Relaxed structures from a DFT study of Mn substituting for Al at the Σ7 (321)[-111] symmetric tilt grain boundary in CsCl-type NiAl

They can include metastable forms and reference structures, such as a clean host or a free molecule. Learned potentials proposed many of the starting structures, and made any amorphous part.

A periodic cell (Al101MnNi102, net moment 4.5 μB), relaxed in r2SCAN with the first 30 atoms held:
204
Lattice="8.267 -6.1864 0 6.6136 6.1864 0 0 0 26.4882" pbc="T T T"
Ni 4.889 -1.065 0.619
Ni 9.85 -1.065 0.619
Al 2.415 -1.02 0.623
Al 7.375 -1.02 0.623
Al 12.336 -1.02 0.623
Ni 6.543 5.121 0.619
Al 7.396 -4.945 1.087
Al 4.09 1.241 1.087
Al 9.05 1.241 1.087
Ni 1.607 1.285 1.193
Ni 6.567 1.285 1.193
Ni 11.527 1.285 1.193
Al 2.444 1.019 24.663
Al 7.404 1.019 24.663
Al 12.364 1.019 24.663
Ni 3.351 -1.249 24.97
Al 5.839 -1.201 24.968
Ni 8.311 -1.249 24.97
Al 10.8 -1.201 24.968
Ni 13.272 -1.249 24.97
Al 7.493 4.985 24.968
Ni 8.145 -5.233 25.117
Ni 4.839 0.953 25.117
Ni 9.799 0.953 25.117
Ni 6.596 -3.211 26.038
Al 9.125 -3.242 26.006
Al 5.818 2.944 26.006
Al 10.779 2.944 26.006
Ni 3.29 2.975 26.038
Ni 8.25 2.975 26.038
Ni 6.431 -2.782 2.066
Ni 11.392 -2.782 2.07
Al 3.995 -2.746 2.137
Al 8.956 -2.745 2.133
Al 5.65 3.44 2.14
Ni 8.085 3.403 2.073
Al 0.768 -0.506 2.797
Ni 3.264 -0.475 2.779
Al 5.728 -0.503 2.797
Ni 8.224 -0.47 2.774
Al 10.688 -0.503 2.794
Ni 13.184 -0.471 2.772
Ni 8.145 -4.515 3.522
Ni 4.836 1.671 3.53
Ni 9.798 1.672 3.529
Al 12.289 1.671 3.549
Al 2.371 1.669 3.556
Al 7.33 1.67 3.559
Al 7.345 -2.288 4.312
Al 12.305 -2.291 4.32
Al 8.999 3.893 4.323
Ni 4.884 -2.3 4.356
Ni 9.839 -2.294 4.35
Ni 6.532 3.888 4.368
Ni 1.576 -0.092 5.072
Al 4.054 -0.086 5.094
Ni 6.537 -0.089 5.073
Al 9.013 -0.082 5.09
Ni 11.494 -0.08 5.066
Al 13.971 -0.084 5.081
Ni 6.522 -4.058 5.843
Al 9.003 -4.075 5.843
Ni 3.219 2.12 5.863
Al 5.692 2.107 5.859
Ni 8.181 2.123 5.866
Al 10.655 2.115 5.862
Ni 3.243 -1.867 6.615
Al 5.716 -1.85 6.636
Ni 8.207 -1.873 6.601
Al 10.681 -1.851 6.617
Ni 4.907 4.321 6.612
Al 7.378 4.335 6.646
Al 7.333 0.344 7.347
Al 12.296 0.368 7.34
Ni 8.144 -5.836 7.368
Al 2.37 0.345 7.35
Ni 4.836 0.343 7.408
Ni 9.8 0.339 7.402
Al 7.347 -3.625 8.129
Ni 9.829 -3.598 8.145
Al 9.011 2.558 8.149
Ni 4.871 -3.58 8.195
Al 4.041 2.564 8.172
Ni 6.526 2.579 8.165
Ni 6.612 -1.426 8.915
Ni 11.584 -1.401 8.852
Al 4.091 -1.39 8.977
Al 9.063 -1.422 8.97
Al 5.763 4.797 8.955
Ni 8.264 4.765 8.964
Al 8.97 -5.414 9.596
Al 5.663 0.732 9.642
Ni 8.095 0.75 9.6
Al 10.627 0.715 9.64
Ni 3.122 0.776 9.602
Ni 13.056 0.784 9.607
Ni 8.174 -3.186 10.396
Al 7.426 3.042 10.434
Ni 9.894 3.017 10.413
Ni 4.971 3.063 10.423
Al 5.738 -3.05 10.496
Mn 10.686 -3.034 10.501
Al 12.361 -1.022 11.347
Al 2.536 -1.027 11.445
Al 7.497 -1.025 11.438
Ni 6.69 5.171 11.403
Al 7.379 -5.018 11.745
Ni 1.567 1.186 11.732
Al 4.063 1.25 11.717
Al 9.045 1.202 11.733
Ni 6.564 1.253 11.741
Ni 11.53 1.261 11.738
Ni 5.083 -0.923 11.894
Ni 10.053 -0.912 12.07
Al 9.078 -2.962 12.735
Al 5.778 3.318 12.741
Ni 6.631 -2.978 12.808
Al 4.098 -2.935 12.765
Ni 8.264 3.23 12.772
Ni 11.628 -2.94 12.857
Ni 8.323 -5.086 13.888
Al 2.54 1.047 13.87
Al 7.504 1.028 13.868
Al 12.452 1.017 13.884
Ni 5.023 1.097 13.858
Ni 9.99 1.074 13.883
Al 5.817 -1.225 14.333
Al 7.464 4.978 14.299
Ni 3.327 -1.275 14.414
Ni 8.303 -1.29 14.415
Al 10.791 -1.237 14.407
Ni 13.27 -1.276 14.508
Ni 6.781 -3.389 15.33
Ni 8.44 2.797 15.301
Al 9.222 -3.42 15.391
Ni 3.478 2.78 15.355
Al 5.916 2.764 15.371
Al 10.876 2.759 15.386
Ni 1.689 0.488 16.02
Al 4.186 0.506 16.036
Ni 6.649 0.488 16.016
Al 9.142 0.512 16.048
Ni 11.611 0.492 16.054
Al 14.105 0.517 16.057
Al 2.581 -1.659 16.793
Ni 5.074 -1.661 16.774
Al 7.541 -1.654 16.802
Ni 10.029 -1.664 16.803
Al 12.501 -1.662 16.83
Ni 6.732 4.525 16.773
Al 5.873 -3.88 17.576
Ni 8.339 -3.875 17.616
Al 2.566 2.295 17.58
Ni 5.035 2.302 17.607
Al 7.529 2.301 17.558
Ni 9.994 2.308 17.61
Al 0.902 0.092 18.338
Ni 3.38 0.088 18.315
Al 5.861 0.09 18.337
Ni 8.336 0.096 18.32
Ni 13.297 0.101 18.328
Al 10.818 0.095 18.354
Al 4.216 -2.103 19.108
Ni 6.694 -2.113 19.111
Al 9.174 -2.101 19.119
Ni 11.649 -2.116 19.119
Al 5.87 4.084 19.107
Ni 8.346 4.07 19.096
Ni 6.665 1.878 19.848
Al 7.502 -4.325 19.89
Ni 9.971 -4.311 19.861
Al 4.195 1.856 19.883
Al 9.154 1.861 19.883
Ni 11.627 1.88 19.866
Al 2.585 -0.349 20.592
Ni 5.079 -0.338 20.648
Al 7.544 -0.344 20.596
Al 12.505 -0.346 20.6
Ni 6.731 5.852 20.645
Ni 10.038 -0.334 20.656
Al 5.866 -2.553 21.398
Ni 8.347 -2.591 21.444
Al 10.825 -2.556 21.4
Ni 5.04 3.594 21.436
Al 7.519 3.632 21.39
Ni 10.002 3.593 21.438
Ni 6.611 -4.755 22.164
Al 9.132 -4.789 22.217
Ni 3.305 1.429 22.158
Al 5.826 1.4 22.211
Ni 8.266 1.433 22.157
Al 10.785 1.4 22.219
Ni 1.836 -0.78 22.844
Ni 6.796 -0.775 22.847
Ni 11.757 -0.778 22.848
Al 4.258 -0.723 22.88
Al 9.217 -0.722 22.883
Al 5.912 5.461 22.878
Al 7.479 -3.126 23.733
Ni 4.995 -3.028 23.661
Ni 9.955 -3.029 23.661
Al 4.174 3.059 23.73
Al 9.133 3.061 23.731
Ni 6.649 3.159 23.657

A periodic cell (Al101MnNi102, net moment 4.7 μB), relaxed in r2SCAN with the first 30 atoms held:
204
Lattice="8.267 -6.1864 0 6.6136 6.1864 0 0 0 26.4882" pbc="T T T"
Ni 4.889 -1.065 0.619
Ni 9.85 -1.065 0.619
Al 2.415 -1.02 0.623
Al 7.375 -1.02 0.623
Al 12.336 -1.02 0.623
Ni 6.543 5.121 0.619
Al 7.396 -4.945 1.087
Al 4.09 1.241 1.087
Al 9.05 1.241 1.087
Ni 1.607 1.285 1.193
Ni 6.567 1.285 1.193
Ni 11.527 1.285 1.193
Al 2.444 1.019 24.663
Al 7.404 1.019 24.663
Al 12.364 1.019 24.663
Ni 3.351 -1.249 24.97
Al 5.839 -1.201 24.968
Ni 8.311 -1.249 24.97
Al 10.8 -1.201 24.968
Ni 13.272 -1.249 24.97
Al 7.493 4.985 24.968
Ni 8.145 -5.233 25.117
Ni 4.839 0.953 25.117
Ni 9.799 0.953 25.117
Ni 6.596 -3.211 26.038
Al 9.125 -3.242 26.006
Al 5.818 2.944 26.006
Al 10.779 2.944 26.006
Ni 3.29 2.975 26.038
Ni 8.25 2.975 26.038
Ni 6.431 -2.782 2.07
Ni 11.391 -2.782 2.069
Al 3.995 -2.744 2.138
Al 8.955 -2.744 2.138
Al 5.648 3.442 2.137
Ni 8.084 3.404 2.07
Al 0.766 -0.502 2.797
Ni 3.263 -0.47 2.776
Al 5.727 -0.503 2.797
Ni 8.223 -0.47 2.776
Al 10.687 -0.503 2.797
Ni 13.183 -0.469 2.776
Ni 8.143 -4.513 3.528
Ni 4.836 1.674 3.527
Ni 9.796 1.673 3.528
Al 2.368 1.673 3.556
Al 7.328 1.672 3.557
Al 12.288 1.673 3.557
Al 7.341 -2.287 4.319
Al 12.301 -2.287 4.318
Al 8.995 3.899 4.319
Ni 4.876 -2.294 4.362
Ni 9.836 -2.295 4.362
Ni 6.529 3.893 4.361
Ni 1.571 -0.081 5.072
Al 4.048 -0.08 5.091
Ni 6.531 -0.082 5.073
Al 9.008 -0.08 5.092
Ni 11.491 -0.081 5.073
Al 13.969 -0.079 5.091
Ni 6.522 -4.057 5.86
Al 8.999 -4.071 5.861
Ni 3.215 2.129 5.858
Al 5.692 2.115 5.859
Ni 8.175 2.128 5.859
Al 10.652 2.115 5.86
Ni 3.244 -1.865 6.61
Ni 8.203 -1.866 6.609
Al 5.715 -1.846 6.637
Al 10.675 -1.847 6.635
Ni 4.896 4.321 6.608
Al 7.369 4.34 6.633
Al 2.365 0.359 7.346
Al 7.325 0.357 7.347
Al 12.286 0.358 7.347
Ni 8.139 -5.84 7.399
Ni 4.83 0.347 7.397
Ni 9.792 0.347 7.399
Al 7.352 -3.621 8.147
Al 4.044 2.566 8.144
Al 9.006 2.566 8.146
Ni 4.872 -3.583 8.188
Ni 9.832 -3.581 8.193
Ni 6.526 2.605 8.188
Ni 6.607 -1.42 8.918
Ni 11.567 -1.42 8.912
Ni 8.261 4.765 8.906
Al 4.087 -1.387 8.972
Al 9.045 -1.389 8.966
Al 5.738 4.797 8.966
Al 8.961 -5.455 9.631
Al 5.654 0.738 9.627
Al 10.615 0.735 9.632
Ni 3.116 0.791 9.596
Ni 8.077 0.79 9.595
Ni 13.036 0.787 9.599
Ni 8.224 -3.157 10.41
Ni 4.913 3.034 10.405
Ni 9.874 3.037 10.41
Al 5.74 -3.056 10.481
Al 10.697 -3.04 10.492
Al 7.39 3.139 10.486
Al 2.501 -1.01 11.413
Al 7.48 -1.016 11.421
Al 12.433 -1.014 11.432
Al 7.381 -4.981 11.724
Al 4.072 1.209 11.72
Ni 6.563 1.249 11.718
Al 9.034 1.207 11.721
Ni 1.6 1.262 11.72
Ni 11.52 1.26 11.723
Ni 5.075 -0.948 11.847
Ni 10.04 -0.939 11.93
Ni 6.726 5.242 11.923
Ni 6.619 -2.968 12.793
Ni 11.584 -2.968 12.803
Al 4.093 -2.931 12.754
Al 9.053 -2.942 12.765
Al 5.753 3.231 12.753
Ni 8.278 3.216 12.797
Ni 8.323 -5.117 13.869
Al 2.529 1.014 13.859
Al 7.492 1.03 13.865
Al 12.449 1.031 13.863
Ni 5.02 1.07 13.86
Ni 9.975 1.083 13.865
Al 5.82 -1.234 14.325
Al 7.476 4.946 14.344
Ni 3.344 -1.285 14.44
Ni 8.297 -1.283 14.434
Ni 13.265 -1.276 14.367
Al 10.783 -1.236 14.365
Ni 6.784 -3.408 15.318
Ni 3.46 2.757 15.306
Ni 8.435 2.785 15.321
Al 9.215 -3.442 15.386
Al 5.897 2.765 15.392
Al 10.873 2.761 15.378
Ni 1.694 0.48 16.022
Al 4.186 0.501 16.039
Ni 6.646 0.481 16.017
Al 9.139 0.506 16.04
Ni 11.597 0.517 16.017
Al 14.096 0.483 16.045
Al 2.596 -1.667 16.805
Ni 5.08 -1.668 16.773
Al 7.54 -1.667 16.8
Ni 10.011 -1.668 16.78
Mn 12.512 -1.661 16.785
Ni 6.774 4.513 16.778
Al 5.878 -3.888 17.566
Ni 8.342 -3.89 17.61
Al 2.58 2.306 17.564
Ni 5.046 2.268 17.619
Al 7.535 2.286 17.567
Ni 10.002 2.292 17.607
Al 0.914 0.089 18.338
Ni 3.388 0.09 18.32
Al 5.872 0.079 18.339
Ni 8.352 0.081 18.319
Al 10.843 0.073 18.331
Ni 13.323 0.121 18.347
Al 4.22 -2.11 19.106
Ni 6.695 -2.12 19.107
Al 9.179 -2.112 19.111
Ni 11.654 -2.131 19.123
Al 5.867 4.082 19.086
Ni 8.351 4.063 19.101
Al 7.509 -4.325 19.892
Ni 9.98 -4.314 19.858
Al 4.199 1.848 19.889
Ni 6.668 1.872 19.854
Al 9.16 1.851 19.879
Ni 11.63 1.872 19.856
Al 2.588 -0.353 20.593
Al 7.549 -0.351 20.594
Al 12.508 -0.351 20.598
Ni 5.083 -0.345 20.648
Ni 10.042 -0.341 20.645
Ni 6.734 5.847 20.642
Al 5.868 -2.56 21.396
Ni 8.35 -2.595 21.442
Al 10.828 -2.559 21.398
Ni 5.042 3.59 21.43
Al 7.52 3.629 21.387
Ni 10.002 3.588 21.433
Ni 6.613 -4.759 22.165
Al 9.134 -4.792 22.216
Ni 3.306 1.424 22.164
Al 5.827 1.395 22.214
Ni 8.266 1.43 22.154
Al 10.787 1.396 22.214
Ni 1.836 -0.783 22.843
Ni 6.798 -0.781 22.845
Ni 11.758 -0.779 22.847
Al 4.258 -0.729 22.878
Al 9.219 -0.724 22.879
Al 5.913 5.456 22.876
Al 7.481 -3.127 23.732
Ni 4.995 -3.03 23.66
Ni 9.956 -3.029 23.659
Al 4.175 3.06 23.729
Al 9.133 3.058 23.729
Ni 6.65 3.158 23.656

A periodic cell (Al101MnNi102, net moment 4.4 μB), relaxed in r2SCAN with the first 30 atoms held:
204
Lattice="8.267 -6.1864 0 6.6136 6.1864 0 0 0 26.4882" pbc="T T T"
Ni 4.889 -1.065 0.619
Ni 9.85 -1.065 0.619
Al 2.415 -1.02 0.623
Al 7.375 -1.02 0.623
Al 12.336 -1.02 0.623
Ni 6.543 5.121 0.619
Al 7.396 -4.945 1.087
Al 4.09 1.241 1.087
Al 9.05 1.241 1.087
Ni 1.607 1.285 1.193
Ni 6.567 1.285 1.193
Ni 11.527 1.285 1.193
Al 2.444 1.019 24.663
Al 7.404 1.019 24.663
Al 12.364 1.019 24.663
Ni 3.351 -1.249 24.97
Al 5.839 -1.201 24.968
Ni 8.311 -1.249 24.97
Al 10.8 -1.201 24.968
Ni 13.272 -1.249 24.97
Al 7.493 4.985 24.968
Ni 8.145 -5.233 25.117
Ni 4.839 0.953 25.117
Ni 9.799 0.953 25.117
Ni 6.596 -3.211 26.038
Al 9.125 -3.242 26.006
Al 5.818 2.944 26.006
Al 10.779 2.944 26.006
Ni 3.29 2.975 26.038
Ni 8.25 2.975 26.038
Ni 6.432 -2.783 2.074
Ni 11.391 -2.785 2.068
Al 3.996 -2.746 2.14
Al 8.954 -2.747 2.138
Al 5.649 3.44 2.137
Ni 8.085 3.402 2.071
Al 0.766 -0.506 2.797
Ni 3.262 -0.473 2.776
Al 5.727 -0.506 2.799
Ni 8.222 -0.476 2.777
Al 10.686 -0.506 2.797
Ni 13.182 -0.472 2.776
Ni 8.143 -4.516 3.53
Ni 4.836 1.67 3.527
Ni 9.795 1.668 3.527
Al 2.367 1.668 3.555
Al 7.329 1.667 3.559
Al 12.288 1.668 3.558
Al 7.344 -2.294 4.325
Al 12.303 -2.293 4.317
Al 8.996 3.892 4.323
Ni 4.878 -2.299 4.368
Ni 9.842 -2.302 4.358
Ni 6.531 3.886 4.359
Ni 1.569 -0.088 5.074
Al 4.047 -0.087 5.088
Ni 6.532 -0.091 5.079
Al 9.007 -0.09 5.094
Ni 11.49 -0.093 5.072
Al 13.968 -0.087 5.091
Ni 6.52 -4.066 5.863
Al 8.997 -4.076 5.863
Ni 3.215 2.124 5.855
Al 5.692 2.108 5.857
Ni 8.173 2.116 5.865
Al 10.647 2.104 5.853
Ni 3.247 -1.873 6.617
Al 5.718 -1.852 6.649
Ni 8.199 -1.87 6.622
Al 10.671 -1.857 6.639
Ni 4.895 4.309 6.607
Al 7.367 4.328 6.632
Al 12.282 0.341 7.345
Al 2.362 0.352 7.344
Ni 8.134 -5.854 7.397
Ni 4.826 0.347 7.385
Al 7.319 0.344 7.359
Ni 9.787 0.336 7.403
Al 7.352 -3.632 8.148
Ni 4.862 -3.609 8.161
Ni 9.829 -3.588 8.193
Al 4.042 2.561 8.151
Ni 6.522 2.588 8.188
Al 9.004 2.555 8.155
Ni 11.559 -1.431 8.922
Ni 8.254 4.753 8.9
Al 4.092 -1.396 8.97
Ni 6.599 -1.428 8.964
Al 9.049 -1.401 8.983
Al 5.739 4.774 8.972
Al 8.956 -5.466 9.627
Al 10.612 0.728 9.636
Ni 13.035 0.748 9.596
Ni 3.103 0.781 9.587
Al 5.635 0.751 9.627
Ni 8.079 0.777 9.603
Al 5.764 -3.166 10.424
Ni 8.235 -3.171 10.416
Ni 4.926 3.025 10.43
Ni 9.895 3.045 10.423
Al 10.716 -3.09 10.496
Al 7.398 3.112 10.489
Ni 5.067 -1.061 11.395
Al 2.483 -1.007 11.401
Al 7.497 -1.031 11.44
Al 12.428 -1.024 11.427
Al 7.379 -4.999 11.73
Ni 1.575 1.237 11.73
Ni 6.559 1.209 11.729
Al 9.033 1.211 11.729
Ni 11.511 1.245 11.741
Ni 10.032 -0.954 11.844
Mn 4.068 1.12 11.773
Ni 6.701 5.204 11.865
Al 4.115 -2.88 12.741
Ni 6.603 -2.963 12.763
Ni 11.575 -2.951 12.802
Al 9.05 -2.943 12.761
Al 5.742 3.213 12.763
Ni 8.303 3.233 12.8
Ni 8.327 -5.114 13.873
Al 2.54 1.04 13.866
Al 12.457 1.042 13.872
Ni 5.038 1.122 13.925
Al 7.501 1.057 13.877
Ni 9.984 1.105 13.867
Al 5.81 -1.196 14.275
Al 10.772 -1.213 14.318
Al 7.475 4.96 14.326
Ni 8.287 -1.269 14.415
Ni 13.261 -1.269 14.425
Ni 3.349 -1.252 14.473
Ni 6.785 -3.372 15.296
Ni 3.478 2.812 15.323
Ni 8.441 2.807 15.326
Al 9.223 -3.422 15.377
Al 5.925 2.786 15.4
Al 10.878 2.78 15.369
Ni 1.684 0.492 16.027
Ni 6.646 0.495 16.028
Al 9.141 0.52 16.035
Ni 11.602 0.499 16.018
Al 14.1 0.525 16.041
Al 4.179 0.527 16.059
Al 7.541 -1.65 16.791
Ni 10.035 -1.654 16.765
Al 2.582 -1.65 16.814
Ni 5.079 -1.648 16.767
Al 12.502 -1.643 16.8
Ni 6.731 4.541 16.786
Al 5.875 -3.874 17.555
Ni 8.34 -3.87 17.603
Al 2.565 2.312 17.566
Ni 5.031 2.322 17.614
Al 7.529 2.31 17.57
Ni 9.995 2.315 17.601
Al 0.899 0.104 18.343
Ni 3.374 0.106 18.325
Al 5.86 0.101 18.339
Ni 8.336 0.1 18.309
Al 10.819 0.099 18.335
Ni 13.296 0.107 18.316
Al 4.218 -2.094 19.102
Ni 6.693 -2.108 19.097
Al 9.177 -2.094 19.103
Ni 11.654 -2.107 19.105
Al 5.87 4.095 19.11
Ni 8.347 4.08 19.11
Ni 11.627 1.885 19.847
Al 7.502 -4.319 19.879
Ni 9.974 -4.3 19.858
Al 4.195 1.868 19.886
Ni 6.665 1.887 19.855
Al 9.156 1.864 19.878
Al 2.585 -0.34 20.597
Ni 5.077 -0.33 20.646
Al 7.545 -0.341 20.59
Ni 10.038 -0.332 20.645
Al 12.504 -0.338 20.592
Ni 6.731 5.859 20.65
Ni 8.349 -2.587 21.436
Al 5.867 -2.549 21.389
Al 10.827 -2.548 21.394
Ni 5.042 3.601 21.44
Al 7.52 3.638 21.395
Ni 10.002 3.599 21.434
Al 9.133 -4.782 22.214
Ni 6.613 -4.75 22.154
Ni 3.306 1.436 22.159
Al 5.827 1.403 22.213
Ni 8.266 1.435 22.154
Al 10.787 1.404 22.209
Ni 1.837 -0.773 22.847
Ni 6.797 -0.775 22.843
Ni 11.757 -0.772 22.845
Al 4.259 -0.72 22.879
Al 9.218 -0.718 22.879
Al 5.912 5.469 22.881
Al 7.48 -3.124 23.729
Ni 4.996 -3.026 23.655
Ni 9.956 -3.026 23.658
Al 4.173 3.062 23.731
Al 9.134 3.06 23.729
Ni 6.649 3.161 23.658

A periodic cell (Al101MnNi102, net moment 4.6 μB), relaxed in r2SCAN with the first 30 atoms held:
204
Lattice="8.267 -6.1864 0 6.6136 6.1864 0 0 0 26.4882" pbc="T T T"
Ni 4.889 -1.065 0.619
Ni 9.85 -1.065 0.619
Al 2.415 -1.02 0.623
Al 7.375 -1.02 0.623
Al 12.336 -1.02 0.623
Ni 6.543 5.121 0.619
Al 7.396 -4.945 1.087
Al 4.09 1.241 1.087
Al 9.05 1.241 1.087
Ni 1.607 1.285 1.193
Ni 6.567 1.285 1.193
Ni 11.527 1.285 1.193
Al 2.444 1.019 24.663
Al 7.404 1.019 24.663
Al 12.364 1.019 24.663
Ni 3.351 -1.249 24.97
Al 5.839 -1.201 24.968
Ni 8.311 -1.249 24.97
Al 10.8 -1.201 24.968
Ni 13.272 -1.249 24.97
Al 7.493 4.985 24.968
Ni 8.145 -5.233 25.117
Ni 4.839 0.953 25.117
Ni 9.799 0.953 25.117
Ni 6.596 -3.211 26.038
Al 9.125 -3.242 26.006
Al 5.818 2.944 26.006
Al 10.779 2.944 26.006
Ni 3.29 2.975 26.038
Ni 8.25 2.975 26.038
Ni 6.432 -2.785 2.07
Ni 11.394 -2.785 2.074
Al 3.997 -2.749 2.135
Al 8.959 -2.749 2.139
Al 5.65 3.436 2.139
Ni 8.086 3.399 2.067
Al 0.769 -0.511 2.796
Ni 3.264 -0.477 2.777
Al 5.729 -0.508 2.798
Ni 8.224 -0.476 2.774
Al 10.69 -0.511 2.798
Ni 13.185 -0.48 2.779
Ni 8.145 -4.524 3.526
Ni 4.841 1.666 3.533
Ni 9.802 1.663 3.523
Al 2.373 1.663 3.557
Al 7.332 1.663 3.555
Al 12.293 1.662 3.555
Al 7.347 -2.3 4.318
Al 12.31 -2.3 4.327
Al 9.001 3.884 4.317
Ni 4.882 -2.306 4.356
Ni 9.844 -2.308 4.366
Ni 6.541 3.876 4.36
Ni 1.58 -0.105 5.07
Al 4.056 -0.094 5.092
Ni 6.538 -0.093 5.075
Al 9.013 -0.095 5.083
Ni 11.499 -0.096 5.075
Al 13.975 -0.099 5.093
Al 9.003 -4.095 5.848
Ni 6.53 -4.079 5.859
Ni 3.224 2.111 5.864
Al 5.7 2.103 5.867
Ni 8.182 2.113 5.858
Al 10.661 2.101 5.852
Ni 3.25 -1.889 6.605
Al 5.723 -1.866 6.626
Ni 8.215 -1.887 6.606
Al 10.688 -1.864 6.645
Ni 4.896 4.313 6.625
Al 7.373 4.316 6.642
Al 2.375 0.324 7.343
Ni 8.148 -5.865 7.399
Ni 4.845 0.324 7.4
Al 7.338 0.34 7.356
Ni 9.798 0.339 7.367
Al 12.294 0.337 7.357
Ni 9.834 -3.636 8.15
Al 4.058 2.542 8.149
Ni 4.882 -3.601 8.179
Al 7.36 -3.65 8.15
Al 9.011 2.542 8.15
Ni 6.536 2.581 8.203
Ni 6.605 -1.454 8.894
Al 9.063 -1.425 8.933
Ni 8.263 4.74 8.926
Al 4.095 -1.423 8.969
Ni 11.572 -1.439 8.963
Al 5.75 4.777 8.986
Al 8.968 -5.471 9.636
Ni 3.128 0.734 9.593
Al 5.673 0.705 9.635
Ni 8.106 0.729 9.628
Al 10.624 0.748 9.593
Ni 13.046 0.765 9.616
Ni 8.246 -3.157 10.418
Al 10.731 -3.177 10.415
Ni 4.943 3.007 10.416
Ni 9.884 3.006 10.425
Al 5.745 -3.095 10.491
Al 7.413 3.088 10.488
Ni 9.981 -1.032 11.28
Al 2.518 -1.034 11.425
Al 7.438 -1.035 11.38
Al 12.431 -1.044 11.47
Al 7.38 -4.986 11.737
Ni 1.591 1.238 11.739
Al 4.083 1.177 11.723
Ni 6.571 1.229 11.741
Ni 11.486 1.192 11.741
Al 9.049 1.15 11.761
Ni 6.729 5.214 11.798
Ni 5.075 -0.968 11.868
Ni 11.577 -3.005 12.746
Al 9.098 -2.85 12.731
Ni 6.659 -2.96 12.808
Al 4.118 -2.938 12.757
Al 5.754 3.238 12.756
Ni 8.29 3.205 12.8
Ni 8.325 -5.066 13.869
Al 2.533 1.049 13.868
Al 7.489 1.042 13.894
Ni 5.021 1.08 13.871
Al 12.442 1.056 13.886
Ni 9.954 1.231 13.911
Mn 10.737 -1.14 14.204
Al 5.806 -1.219 14.331
Al 7.467 4.981 14.299
Ni 3.334 -1.256 14.426
Ni 13.273 -1.259 14.391
Ni 8.236 -1.278 14.502
Ni 6.77 -3.385 15.342
Ni 3.475 2.824 15.281
Ni 8.419 2.832 15.339
Al 9.231 -3.377 15.353
Al 5.906 2.777 15.38
Al 10.872 2.819 15.41
Ni 1.675 0.514 16.013
Al 4.17 0.543 16.041
Ni 6.631 0.5 16.043
Al 9.138 0.525 16.041
Al 14.098 0.529 16.033
Ni 11.601 0.557 16.055
Al 2.573 -1.626 16.805
Ni 5.068 -1.622 16.796
Al 7.534 -1.644 16.828
Ni 10.037 -1.631 16.777
Al 12.487 -1.625 16.759
Ni 6.725 4.545 16.764
Al 2.563 2.325 17.547
Al 5.87 -3.86 17.584
Ni 8.342 -3.864 17.596
Ni 5.024 2.333 17.604
Al 7.517 2.32 17.569
Ni 9.982 2.332 17.619
Al 0.894 0.109 18.332
Ni 3.37 0.12 18.317
Ni 8.33 0.118 18.323
Al 10.814 0.114 18.345
Ni 13.293 0.106 18.307
Al 5.853 0.119 18.352
Al 4.21 -2.08 19.115
Ni 6.686 -2.096 19.117
Al 9.174 -2.084 19.101
Ni 11.65 -2.098 19.082
Al 5.864 4.103 19.098
Ni 8.343 4.087 19.105
Ni 9.969 -4.293 19.843
Al 7.499 -4.314 19.876
Al 4.19 1.879 19.878
Ni 6.662 1.899 19.86
Al 9.15 1.877 19.889
Ni 11.62 1.897 19.864
Al 2.578 -0.33 20.593
Al 7.541 -0.33 20.598
Ni 10.033 -0.321 20.648
Al 12.5 -0.335 20.588
Ni 6.724 5.863 20.642
Ni 5.073 -0.319 20.655
Ni 8.347 -2.58 21.432
Al 5.864 -2.54 21.4
Al 10.825 -2.541 21.384
Ni 5.04 3.608 21.434
Al 7.517 3.648 21.396
Ni 9.998 3.609 21.444
Al 9.131 -4.777 22.205
Ni 6.61 -4.746 22.153
Ni 3.304 1.444 22.152
Al 5.823 1.411 22.214
Ni 8.262 1.443 22.16
Al 10.784 1.408 22.216
Ni 1.835 -0.765 22.847
Ni 6.796 -0.766 22.849
Ni 11.756 -0.772 22.844
Al 4.256 -0.71 22.884
Al 9.217 -0.715 22.881
Al 5.91 5.474 22.88
Al 7.48 -3.124 23.728
Ni 4.995 -3.025 23.66
Ni 9.956 -3.024 23.654
Al 4.172 3.065 23.729
Al 9.132 3.064 23.732
Ni 6.648 3.163 23.66
